Simulation summary

With r²SCAN+U, we obtain for MgMo2O4 (space group Cm) a ΔE to next VB (same spin) of 0.19 eV.